Simulation summary

Q: What does PET-OMat-S (machine-learned potential) give for intermetallic MgAg₈In₂ (C2/m)?
A: The bulk elastic modulus is 73 GPa.

Task: estimate the GGA-PBEsol result for intermetallic La₃Cu₂Sn₂ (Immm).
Answer: bulk elastic modulus 61 GPa

Task: estimate the MACE-MPA-0 (machine-learned potential) result for Hf₃Zr₂ScCoBi₂ (Ama2).
Answer: bulk elastic modulus 105 GPa

Q: What does GGA-PBEsol give for Sc2RuZn4 (P4/nmm)?
A: The bulk elastic modulus is 115 GPa.

Task: estimate the HSE result for intermetallic Ba₄AgZn (P4/mmm).
Answer: bulk elastic modulus 14 GPa

Task: estimate the GGA-PBEsol result for Pt₄Ni₃PdAu₄Ga₄ (I4mm).
Answer: bulk elastic modulus 198 GPa

Q: What does EAM (force field) give for intermetallic Ni₃Cu₂Al (P3̄m1)?
A: The bulk elastic modulus is 99 GPa.

Task: estimate the r²SCAN result for Pt2AgSe3 (P-3m1).
Answer: bulk elastic modulus 63 GPa

Task: estimate the MACE-MPA-0 (machine-learned potential) result for the zirconium vanadium molybdenum nitride ZrV₃Mo₂N₆ (P3m1).
Answer: bulk elastic modulus 330 GPa

Q: What does GGA-PBEsol give for the cesium potassium indium bromide CsK₂InBr₄ (I4/mmm)?
A: The bulk elastic modulus is 16 GPa.

Task: estimate the PET-OMAD-S (machine-learned potential) result for intermetallic Nb₅Ru₆Pt (Immm).
Answer: bulk elastic modulus 248 GPa

Task: estimate the PET-OMat-S (machine-learned potential) result for intermetallic Hf₂Co₂In (P4/mbm).
Answer: bulk elastic modulus 135 GPa

Q: What does r²SCAN give for LaYMg2Cd4 (P4/mmm)?
A: The bulk elastic modulus is 56 GPa.

Q: What does r²SCAN give for intermetallic La₂PdRh (Pm)?
A: The bulk elastic modulus is 76 GPa.

Task: estimate the GGA-PBEsol result for the barium gold arsenide Ba₂AuAs (Immm).
Answer: bulk elastic modulus 41 GPa

Q: What does GGA-PBEsol give for intermetallic Ag₄In₅ (C2/m)?
A: The bulk elastic modulus is 64 GPa.

Q: What does GGA-PBEsol give for InAl3AsP3 (Pmm2)?
A: The bulk elastic modulus is 78 GPa.

Q: What does PET-OMat-S (machine-learned potential) give for AgHg₂GaSe₂S₂ (Fmm2)?
A: The bulk elastic modulus is 49 GPa.

Q: What does r²SCAN give for Ti2Co2Cu (P4/mbm)?
A: The bulk elastic modulus is 173 GPa.

Task: estimate the PBEsol+D3(BJ) result for Rb2GeClBr3 (Immm).
Answer: bulk elastic modulus 23 GPa

Task: estimate the GGA-PBEsol result for Li₂TlAsS₄ (I4̄2m).
Answer: bulk elastic modulus 31 GPa

Q: What does GGA-PBEsol give for CdZn₃S₂Se₂ (Cm)?
A: The bulk elastic modulus is 67 GPa.

Q: What does r²SCAN give for intermetallic Li₂BaSrBi₂ (C2/m)?
A: The bulk elastic modulus is 30 GPa.

Task: estimate the GGA-PBEsol result for intermetallic Sr₂PdAuIn₄ (Amm2).
Answer: bulk elastic modulus 54 GPa

Q: What does r²SCAN give for the manganese iron silicide MnFeSi (P6̄2m)?
A: The bulk elastic modulus is 163 GPa.

Q: What does GGA-PBEsol give for intermetallic Au₆CuAgSn₆ (R3)?
A: The bulk elastic modulus is 56 GPa.

Q: What does GGA-PBEsol give for intermetallic Ni₄AgAl₅ (P4/mmm)?
A: The bulk elastic modulus is 154 GPa.

Q: What does GGA-PBEsol give for intermetallic Sc₂Au₃In (P3̄m1)?
A: The bulk elastic modulus is 114 GPa.

Task: estimate the r²SCAN result for the tungsten iron silicide W₂Fe₃Si (P6₃/mmc) (remark: doubtful).
Answer: bulk elastic modulus 238 GPa

Task: estimate the PET-OMAD-S+D3(BJ) (machine-learned potential) result for Be₄SiC₃N₈ (C2).
Answer: bulk elastic modulus 295 GPa

Task: estimate the r2SCAN+D3(BJ) result for ZrS3 (P21/m).
Answer: bulk elastic modulus 44 GPa

Task: estimate the PET-OMat-S (machine-learned potential) result for intermetallic Ni₂Cu₄Al (R3m).
Answer: bulk elastic modulus 147 GPa